Simulation summary

We ran r2SCAN on LaNb7O12 (P21/c) and found that its La 5d PDOS per atom integrated over occupied states is 1.0, its normalized first moment of the occupied La 5d projected density of states about the VBM is -5.50 eV, its La 4f PDOS per atom integrated over occupied states is 0.2, its normalized first moment of the occupied La 4f projected density of states about the VBM is -4.23 eV, its Nb 4d PDOS per atom integrated over occupied states is 3.2 and its normalized first moment of the occupied Nb 4d projected density of states about the VBM is -3.47 eV.
We ran r2SCAN on ZrPaLiS₄ (Imma) and found that its Pa 6d PDOS per atom integrated over occupied states is 2.5, its Pa 5f PDOS per atom integrated over occupied states is 1.8, its mean energy of the filled protactinium 5f states measured from the Fermi level is -1.54 eV, its Zr 4d PDOS per atom integrated over occupied states is 2.7, its S 3p PDOS per atom integrated over occupied states is 4.6 and its mean energy of the filled sulfur 3p states measured from the Fermi level is -4.08 eV.
When Bi₂AuSb₂ (C2/m) is calculated with r²SCAN+rVV10, the Au 5d PDOS per atom integrated over occupied states is 9.6, the mean energy of the filled gold 5d states measured from the Fermi level is -5.05 eV, the Bi 6s PDOS per atom integrated over occupied states is 1.9, the mean energy of the filled bismuth 6s states measured from the Fermi level is -10.89 eV, the Bi 6p PDOS per atom integrated over occupied states is 3.1 and the mean energy of the filled bismuth 6p states measured from the Fermi level is -2.85 eV.
We ran r2SCAN on ZnIrHfSc (F4̄3m) and found that its Zn 3d PDOS per atom integrated over occupied states is 9.9 and its mean energy of the filled zinc 3d states measured from the Fermi level is -7.68 eV.
When Cr₂MoSi₆ (C222) is calculated with r2SCAN, the Mo 4d PDOS per atom integrated over occupied states is 5.8, the normalized first moment of the occupied Mo 4d projected density of states about the VBM is -3.56 eV, the Cr 3d PDOS per atom integrated over occupied states is 5.6, the normalized first moment of the occupied Cr 3d projected density of states about the VBM is -2.36 eV, the Si 3p PDOS per atom integrated over occupied states is 2.7 and the normalized first moment of the occupied Si 3p projected density of states about the VBM is -5.47 eV.
When Pu₂AgK₃O₉ (P3̄m1) is calculated with r²SCAN+U, the K 3p PDOS per atom integrated over occupied states is 6.0, the normalized first moment of the occupied K 3p projected density of states about the VBM is -12.24 eV, the Ag 4d PDOS per atom integrated over occupied states is 9.6, the normalized first moment of the occupied Ag 4d projected density of states about the VBM is -2.08 eV, the Pu 6d PDOS per atom integrated over occupied states is 1.6 and the normalized first moment of the occupied Pu 6d projected density of states about the VBM is -3.85 eV.
When GaRh₂Ce₂ (C2/c) is calculated with r2SCAN, the Ce 5d PDOS per atom integrated over occupied states is 2.2, the mean energy of the filled cerium 5d states measured from the Fermi level is -2.47 eV, the Ce 4f PDOS per atom integrated over occupied states is 1.1, the mean energy of the filled cerium 4f states measured from the Fermi level is -0.67 eV, the Rh 4d PDOS per atom integrated over occupied states is 8.3 and the mean energy of the filled rhodium 4d states measured from the Fermi level is -2.72 eV.
We ran r2SCAN on Ga₂Cu₂PdNiZr₂ (P4̄m2) and found that its Cu 3d PDOS per atom integrated over occupied states is 9.7, its mean energy of the filled copper 3d states measured from the Fermi level is -3.41 eV, its Ga 4s PDOS per atom integrated over occupied states is 1.2, its mean energy of the filled gallium 4s states measured from the Fermi level is -7.17 eV, its Ga 4p PDOS per atom integrated over occupied states is 2.7 and its mean energy of the filled gallium 4p states measured from the Fermi level is -3.13 eV.
We ran r2SCAN on Au₉AgCr₂ (P4/mmm) and found that its Cr 3d PDOS per atom integrated over occupied states is 5.0, its mean energy of the filled chromium 3d states measured from the Fermi level is -1.47 eV, its Ag 4d PDOS per atom integrated over occupied states is 9.9, its mean energy of the filled silver 4d states measured from the Fermi level is -4.57 eV, its Au 5d PDOS per atom integrated over occupied states is 9.7 and its mean energy of the filled gold 5d states measured from the Fermi level is -4.53 eV.
We ran r²SCAN+U on Ir₃CoBa₂O₁₂ (C2/m) and found that its Ba 5p PDOS per atom integrated over occupied states is 5.9, its mean energy of the filled barium 5p states measured from the Fermi level is -12.28 eV, its Co 3d PDOS per atom integrated over occupied states is 6.9, its mean energy of the filled cobalt 3d states measured from the Fermi level is -3.76 eV, its Ir 5d PDOS per atom integrated over occupied states is 6.2 and its mean energy of the filled iridium 5d states measured from the Fermi level is -4.51 eV.
We ran r2SCAN on Sn₃IrLa₂ (Cm) and found that its La 5d PDOS per atom integrated over occupied states is 2.2, its mean energy of the filled lanthanum 5d states measured from the Fermi level is -2.14 eV, its La 4f PDOS per atom integrated over occupied states is 0.2, its mean energy of the filled lanthanum 4f states measured from the Fermi level is -1.53 eV, its Ir 5d PDOS per atom integrated over occupied states is 8.1 and its mean energy of the filled iridium 5d states measured from the Fermi level is -2.47 eV.
We ran r²SCAN+rVV10 on C₈H₁₉N₃O₂SSn₂ (P1̄) and found that its N 2p PDOS per atom integrated over occupied states is 3.3, its normalized first moment of the occupied N 2p projected density of states about the VBM is -5.39 eV, its H 1s PDOS per atom integrated over occupied states is 0.6, its normalized first moment of the occupied H 1s projected density of states about the VBM is -5.42 eV, its Sn 5s PDOS per atom integrated over occupied states is 0.9 and its normalized first moment of the occupied Sn 5s projected density of states about the VBM is -7.11 eV.
We ran r2SCAN on Sn₃AlLa₄ (Pmm2) and found that its Sn 5s PDOS per atom integrated over occupied states is 1.3, its mean energy of the filled tin 5s states measured from the Fermi level is -7.39 eV, its Sn 5p PDOS per atom integrated over occupied states is 2.8 and its mean energy of the filled tin 5p states measured from the Fermi level is -2.12 eV.
When In₄Eu (C2/m) is calculated with r2SCAN, the In 5p PDOS per atom integrated over occupied states is 2.0 and the mean energy of the filled indium 5p states measured from the Fermi level is -3.01 eV.
We ran r2SCAN on Zn₃Ir₂ (C2/m) and found that its Ir 5d PDOS per atom integrated over occupied states is 8.4, its mean energy of the filled iridium 5d states measured from the Fermi level is -2.86 eV, its Zn 3d PDOS per atom integrated over occupied states is 10 and its mean energy of the filled zinc 3d states measured from the Fermi level is -7.48 eV.
We ran r²SCAN+rVV10 on NaK₅I₆ (C2/m) and found that its K 3p PDOS per atom integrated over occupied states is 6.0, its normalized first moment of the occupied K 3p projected density of states about the VBM is -12.29 eV, its I 5p PDOS per atom integrated over occupied states is 5.7 and its normalized first moment of the occupied I 5p projected density of states about the VBM is -0.64 eV.
When C₂₂H₁₆N₂ (P1̄) is calculated with r²SCAN+rVV10, the C 2p PDOS per atom integrated over occupied states is 2.9, the normalized first moment of the occupied C 2p projected density of states about the VBM is -4.59 eV, the H 1s PDOS per atom integrated over occupied states is 0.7, the normalized first moment of the occupied H 1s projected density of states about the VBM is -6.06 eV, the N 2p PDOS per atom integrated over occupied states is 3.6 and the normalized first moment of the occupied N 2p projected density of states about the VBM is -3.50 eV.
We ran r2SCAN on ThAg₆F₁₂ (R3̄) and found that its F 2p PDOS per atom integrated over occupied states is 5.6 and its mean energy of the filled fluorine 2p states measured from the Fermi level is -4.19 eV.
We ran r2SCAN on SnZnTi₄ (C2/m) and found that its Ti 3d PDOS per atom integrated over occupied states is 3.0, its mean energy of the filled titanium 3d states measured from the Fermi level is -1.22 eV, its Zn 3d PDOS per atom integrated over occupied states is 9.9, its mean energy of the filled zinc 3d states measured from the Fermi level is -7.24 eV, its Sn 5s PDOS per atom integrated over occupied states is 1.4 and its mean energy of the filled tin 5s states measured from the Fermi level is -8.11 eV.
We ran r2SCAN on NiCo₃ (P6₃/mmc) and found that its Co 3d PDOS per atom integrated over occupied states is 7.8, its mean energy of the filled cobalt 3d states measured from the Fermi level is -2.77 eV, its Ni 3d PDOS per atom integrated over occupied states is 8.8 and its mean energy of the filled nickel 3d states measured from the Fermi level is -2.25 eV.
When SnPd₆V (P4/mmm) is calculated with r2SCAN, the V 3d PDOS per atom integrated over occupied states is 3.6, the mean energy of the filled vanadium 3d states measured from the Fermi level is -2.00 eV, the Pd 4d PDOS per atom integrated over occupied states is 9.3, the mean energy of the filled palladium 4d states measured from the Fermi level is -3.04 eV, the Sn 5s PDOS per atom integrated over occupied states is 1.4 and the mean energy of the filled tin 5s states measured from the Fermi level is -7.77 eV.
When Zn₅FeTi₆ (Immm) is calculated with r2SCAN, the Ti 3d PDOS per atom integrated over occupied states is 3.1, the mean energy of the filled titanium 3d states measured from the Fermi level is -1.70 eV, the Fe 3d PDOS per atom integrated over occupied states is 6.8, the mean energy of the filled iron 3d states measured from the Fermi level is -2.30 eV, the Zn 3d PDOS per atom integrated over occupied states is 9.9 and the mean energy of the filled zinc 3d states measured from the Fermi level is -7.46 eV.
When C14 Laves phase Re₂Sm is calculated with r2SCAN, the Sm 5d PDOS per atom integrated over occupied states is 2.3, the mean energy of the filled samarium 5d states measured from the Fermi level is -2.40 eV, the Re 5d PDOS per atom integrated over occupied states is 5.9 and the mean energy of the filled rhenium 5d states measured from the Fermi level is -2.66 eV.
When Pb5Cu2(CO3)(SO4)3(OH)6 (Pmn21) is calculated with r²SCAN+U+rVV10, the O 2p PDOS per atom integrated over occupied states is 4.9 and the normalized first moment of the occupied O 2p projected density of states about the VBM is -3.39 eV.